DFT results

Q: What does spin-polarized r2SCAN+rVV10 on geometries relaxed without spin give for a shorted metal-ferroelectric-metal structure of Pca2_1 Hf0.5Zr0.5O2(001) with Ta-terminated TaN(111) as top and bottom electrodes (8 cation planes thick, ordered alloy, rock-salt TaN strained to fit the film, abrupt single-domain model, polarization counted from cubic fluorite, with 1/2 O added and 1/2 H added for each outermost cation at its top interface, polarized away from the top interface) (remark: not checked against measurements; an electrode reconstructed; an electrode reconstructed in the reference capacitor; includes any change in the interface's reconstruction)?
A: The uncorrected OH incorporation energy at the interface, relative to the stoichiometric interface and to O2 and H2 at 0 K is -5.62 eV per OH added.